Task: estimate the DFT-r2SCAN result for Mg3CoAl3Si2 (P-62m).
Answer: avg. Im ε$_{inter}$ for λ from 800 to 2500 nm 11

Q: What does DFT-r2SCAN give for Y$_5$Pd$_2$Pt (I4/mcm, tetragonal)?
A: The yttrium 4d occupation number per atom is 2.0, the yttrium 4d band centre (filled states only, Fermi level at zero) is -1.96 eV, the palladium 4d occupation number per atom is 9.3, the palladium 4d band centre (filled states only, Fermi level at zero) is -3.67 eV, the platinum 5d occupation number per atom is 9.0 and the platinum 5d band centre (filled states only, Fermi level at zero) is -3.47 eV.